Crystal  Case  Theory  Result
monoclinic (P21/c) HfO2 with Cr on 6.25% of the cation sites and compensating vacancies on 1.56% of the O sites  stress-free, one quasi-random Hf30Cr2O63 cell  r2SCAN+rVV10  mean Bader charge of Cr 1.87 e; mean Bader charge of Hf 2.72 e; mean Bader charge of O -1.35 e
polar orthorhombic (Pca21) ZrO2 with Cr on 6.25% of the cation sites and compensating vacancies on 1.56% of the O sites  zero pressure, one Zr30Cr2O63 SQS  r2SCAN+rVV10  mean Bader charge of Cr 1.87 e; mean Bader charge of Zr 2.69 e; mean Bader charge of O -1.34 e